ordered Al0.5In0.5GaO3 (P-3m1); SCAN; calculated band gap E_g: 2.73 eV
Mn4CoP (P4/mcc); DFT-PBE; average DOS within approximately ±0.4 eV of the Fermi level: 1.356 states/eV per atom